DFT-PBEsol predicts that lithium tantalum bismuth oxide (Li6TaBiO8) (Fmm2) has a mixing energy relative to Li3BiO4 and Li3TaO4 in the I-43m structure of 1.326 meV/atom.